Computed values

With GW (G0W0 from PBE), we obtain for InI (indium monoiodide) (space group Cmcm) (at 3 gigapascals) a computed electronic band gap of 1.2 eV.

With DFT (PBEsol), we obtain for a two-dimensional (2D) nanosheet of HfVSe₂Te₂ a total magnetic moment per atom of 0.2 μ_B/atom.

With PBE+U, we obtain for Ag₄Mn₃NiO₈ (space group C2/m) an a-axis lattice constant of 10.67 Å, a lattice constant b of 6.013 Å, a c of 6.439 Å and a lattice angle β of the conventional cell of 113.3 deg.

With DFT (PBEsol), we obtain for Mg5ZnO6 (space group C2/m) (+4.5% shear strain between [001] and [010]) an average nearest-neighbor distance of 2.063 Å, a shortest center-to-vertex distance in the O coordination polyhedron of 2.059 Å and a maximum distance from O to its first-shell neighbors of 2.199 Å.

With r2SCAN meta-GGA, we obtain for WCO (space group C2/m) a volume per atom of 9 Å³ per atom.

With HSE06 hybrid DFT, we obtain for ScHf₂TaO₈ (space group I4̄) ((001) in-plane biaxial strain of +3%, no out-of-plane cell relaxation) a computed lowest direct band-gap energy E_dir of 5.349 eV.

With DFT (PBEsol), we obtain for Mn2FeCo9 (space group P4/mmm) a density of states within about 0.4 eV of the Fermi energy of 1.555 states/eV per atom, a DOS spin polarization near E_F of -14.34 % and a maximum local spin moment of 2.575 μB.

Calculations on anatase titania (space group I4₁/amd) (at 9 gigapascals) with DFT (PBEsol) yield a volumetric strain of -4.675 %.

Calculations on a two-dimensional (2D) nanosheet of PbBr₂ (lead dibromide) (strained +4.8% along both in-plane axes) with MS2 yield an E_vac − E_VBM of 7.1 eV.

With DFT-LDA, we obtain for Fe2PtPd (space group Pmm2) (spins alternating (010) planes) a total magnetic moment per atom of 0.1 μ_B/atom.

With DFT (PBEsol), we obtain for ordered CdS₀.₅Se₀.₅ (space group P3m1) a volume per atom of 26 Å³ per atom.

Calculations on CdZnC4N4S4 (space group I-4) (-1.2% uniaxial strain along [001]) with HSE06@PBE yield a computed lowest direct band-gap energy E_dir of 4.962 eV.

Calculations on zinc-blende AlAs (space group F-43m) (+4.5% uniaxial strain along [001], other dimensions held) with DFT (PBEsol) yield a computed lowest direct band-gap energy E_dir of 1.250 eV. Experiment gives unstrained AlAs (cubic, F-43m) a smallest direct gap of 2.95 eV.

With DFT (PBE), we obtain for MgZnI4 (space group I41/amd) a density of 4.725 g cm⁻³, an average nearest-neighbor distance of 3.241 Å, an a-axis lattice constant of 7.484 Å, a c of 14.99 Å and an average I-site bond length (4 nearest neighbors) of 3.242 Å.

Calculations on Co₆HfZr₂Si₆ (space group C2/m) (under biaxial strain of +1% in the (100) plane) with SevenNet-l3i5 (machine-learned potential) yield a volume per atom of 14 Å³ per atom.

With TPSS, we obtain for LaYO₃ (lanthanum yttriate) (space group P3m1) (under biaxial strain of +2% in the (0001) plane) a computed electronic band gap of 4.1 eV.